* bare monoclinic HfO2(001), surface Hf atom (bonded to 5 O, and to N of the adsorbate; 0.8 Å below the adsorbate-free surface's top heavy atom) beside intact adsorbed HNMe2, coverage 0.95 per nm²: PBEsol ΔSCF on r2SCAN+rVV10 geometries (remark: its lab check passed, but had no case like this; the surface is metastable, as it has a lower form; its calibration, in a metal, may not carry over; less sure for a transition metal in a compound) BE(Hf 4f7/2) relative to E_vac of the surface prior to adsorption (single-line experimental calibration) 21.76 eV